Calculated properties

Crystal  Symmetry  Theory  Result
Sr3Cu4Si4  Immm  DFT-r2SCAN  number of 3d electrons per copper atom in filled states 9.7; centroid of the occupied Cu 3d PDOS (E_F = 0) -3.29 eV; number of 3p electrons per silicon atom in filled states 3.6; centroid of the occupied Si 3p PDOS (E_F = 0) -2.42 eV
C24H28LiN8S4Sm  I-4  r2SCAN+rVV10  number of 5d electrons per samarium atom in filled states 1.5; occupied Sm 5d band centre relative to the VBM -2.08 eV; number of 2p electrons per carbon atom in filled states 2.7; occupied C 2p band centre relative to the VBM -5.40 eV; number of 2p electrons per nitrogen atom in filled states 3.6; occupied N 2p band centre relative to the VBM -4.36 eV
RbBiF6  R-3  DFT-r2SCAN  number of 4p electrons per rubidium atom in filled states 6.0; occupied Rb 4p band centre relative to the VBM -5.62 eV; number of 6s electrons per bismuth atom in filled states 0.9; occupied Bi 6s band centre relative to the VBM -7.31 eV; number of 6p electrons per bismuth atom in filled states 0.8; occupied Bi 6p band centre relative to the VBM -2.83 eV
HoPtGa  Pnma  DFT-r2SCAN  number of 4p electrons per gallium atom in filled states 2.3; centroid of the occupied Ga 4p PDOS (E_F = 0) -3.00 eV
Ta2CTe2  R-3m  r2SCAN+rVV10  number of 5d electrons per tantalum atom in filled states 3.9; centroid of the occupied Ta 5d PDOS (E_F = 0) -3.73 eV; number of 2p electrons per carbon atom in filled states 3.4; centroid of the occupied C 2p PDOS (E_F = 0) -4.92 eV; number of 5s electrons per tellurium atom in filled states 1.8; centroid of the occupied Te 5s PDOS (E_F = 0) -11.66 eV
Nb2Cr3Ga  R-3m  DFT-r2SCAN  number of 4p electrons per gallium atom in filled states 2.4; centroid of the occupied Ga 4p PDOS (E_F = 0) -3.26 eV
Ag4NiF7  P-1  r2SCAN+U  number of 4d electrons per silver atom in filled states 9.7; centroid of the occupied Ag 4d PDOS (E_F = 0) -1.73 eV; number of 3d electrons per nickel atom in filled states 8.1; centroid of the occupied Ni 3d PDOS (E_F = 0) -2.40 eV; number of 2p electrons per fluorine atom in filled states 5.7; centroid of the occupied F 2p PDOS (E_F = 0) -3.85 eV
La2Rh3PdIn2  P3m1  DFT-r2SCAN  number of 5d electrons per lanthanum atom in filled states 2.0; centroid of the occupied La 5d PDOS (E_F = 0) -2.36 eV; number of 4f electrons per lanthanum atom in filled states 0.2; centroid of the occupied La 4f PDOS (E_F = 0) -1.75 eV; number of 4d electrons per rhodium atom in filled states 8.4; centroid of the occupied Rh 4d PDOS (E_F = 0) -1.92 eV
La2Ni2Zn3Al  Cm  DFT-r2SCAN  number of 3d electrons per zinc atom in filled states 9.9; centroid of the occupied Zn 3d PDOS (E_F = 0) -7.34 eV; number of 3p electrons per aluminum atom in filled states 2.5; centroid of the occupied Al 3p PDOS (E_F = 0) -2.62 eV
NbBr2F2  Immm  r2SCAN+rVV10  number of 4d electrons per niobium atom in filled states 3.1; occupied Nb 4d band centre relative to the VBM -3.43 eV; number of 4p electrons per bromine atom in filled states 5.2; occupied Br 4p band centre relative to the VBM -2.69 eV; number of 2p electrons per fluorine atom in filled states 5.4; occupied F 2p band centre relative to the VBM -4.89 eV
TlCd(NO2)3  R3  DFT-r2SCAN  number of 6s electrons per thallium atom in filled states 2.0; occupied Tl 6s band centre relative to the VBM -3.23 eV; number of 6p electrons per thallium atom in filled states 0.5; occupied Tl 6p band centre relative to the VBM -5.16 eV; number of 4d electrons per cadmium atom in filled states 10; occupied Cd 4d band centre relative to the VBM -6.88 eV
Ca2Au3Ga4Bi  P-4m2  DFT-r2SCAN  number of 5d electrons per gold atom in filled states 9.6; centroid of the occupied Au 5d PDOS (E_F = 0) -5.19 eV; number of 4s electrons per gallium atom in filled states 1.4; centroid of the occupied Ga 4s PDOS (E_F = 0) -6.33 eV; number of 4p electrons per gallium atom in filled states 2.5; centroid of the occupied Ga 4p PDOS (E_F = 0) -3.20 eV
Sr2Pd3AgGe4  P-4m2  DFT-r2SCAN  number of 4d electrons per palladium atom in filled states 9.3; centroid of the occupied Pd 4d PDOS (E_F = 0) -3.47 eV; number of 4d electrons per silver atom in filled states 9.7; centroid of the occupied Ag 4d PDOS (E_F = 0) -5.38 eV; number of 4s electrons per germanium atom in filled states 1.6; centroid of the occupied Ge 4s PDOS (E_F = 0) -8.58 eV
CaSn2Cl6  P21/c  r2SCAN+rVV10  number of 5s electrons per tin atom in filled states 1.9; occupied Sn 5s band centre relative to the VBM -4.20 eV; number of 5p electrons per tin atom in filled states 1.3; number of 3p electrons per chlorine atom in filled states 5.5; occupied Cl 3p band centre relative to the VBM -2.29 eV
Li2TlLaO4  I-42m  DFT-r2SCAN  number of 4f electrons per lanthanum atom in filled states 0.2; occupied La 4f band centre relative to the VBM -1.04 eV; number of 2p electrons per oxygen atom in filled states 5.0; occupied O 2p band centre relative to the VBM -1.22 eV
ordered Mg1.5Zn4.5Ag  Immm  DFT-r2SCAN  number of 4d electrons per silver atom in filled states 9.9; centroid of the occupied Ag 4d PDOS (E_F = 0) -5.51 eV; number of 3d electrons per zinc atom in filled states 10; centroid of the occupied Zn 3d PDOS (E_F = 0) -7.79 eV
Zr2Ni2Ge  C2/c  DFT-r2SCAN  number of 4d electrons per zirconium atom in filled states 3.1; centroid of the occupied Zr 4d PDOS (E_F = 0) -2.15 eV; number of 3d electrons per nickel atom in filled states 8.8; centroid of the occupied Ni 3d PDOS (E_F = 0) -2.37 eV; number of 4s electrons per germanium atom in filled states 1.4; centroid of the occupied Ge 4s PDOS (E_F = 0) -9.54 eV
Tl3CaNi2F9  P-3m1  r2SCAN+U  number of 2p electrons per fluorine atom in filled states 5.7; occupied F 2p band centre relative to the VBM -2.94 eV
ordered In0.75Ga0.25Bi  P-43m  r2SCAN+rVV10  number of 5s electrons per indium atom in filled states 1.2; centroid of the occupied In 5s PDOS (E_F = 0) -5.36 eV; number of 5p electrons per indium atom in filled states 1.8; number of 4s electrons per gallium atom in filled states 1.4; centroid of the occupied Ga 4s PDOS (E_F = 0) -5.41 eV; number of 4p electrons per gallium atom in filled states 1.7
Sc11Al2Ge8  I4/mmm  DFT-r2SCAN  number of 4p electrons per germanium atom in filled states 3.3; centroid of the occupied Ge 4p PDOS (E_F = 0) -2.60 eV
MnPO4  C2/c  r2SCAN+U  number of 3d electrons per manganese atom in filled states 4.9; occupied Mn 3d band centre relative to the VBM -3.20 eV; number of 3p electrons per phosphorus atom in filled states 1.0; occupied P 3p band centre relative to the VBM -5.39 eV; number of 2p electrons per oxygen atom in filled states 5.0; occupied O 2p band centre relative to the VBM -3.12 eV
LiEuSiO4  P21/c  DFT-r2SCAN  number of 2p electrons per oxygen atom in filled states 5.1; occupied O 2p band centre relative to the VBM -2.43 eV
K3Pd3P2  R-3m  DFT-r2SCAN  number of 3p electrons per potassium atom in filled states 6.0; centroid of the occupied K 3p PDOS (E_F = 0) -14.51 eV; number of 4d electrons per palladium atom in filled states 9.3; centroid of the occupied Pd 4d PDOS (E_F = 0) -2.69 eV; number of 3p electrons per phosphorus atom in filled states 4.0; centroid of the occupied P 3p PDOS (E_F = 0) -2.40 eV
Sc3O3N  P21/m  DFT-r2SCAN  number of 3d electrons per scandium atom in filled states 1.3; occupied Sc 3d band centre relative to the VBM -2.66 eV; number of 2p electrons per oxygen atom in filled states 5.0; occupied O 2p band centre relative to the VBM -2.84 eV; number of 2p electrons per nitrogen atom in filled states 4.3; occupied N 2p band centre relative to the VBM -1.38 eV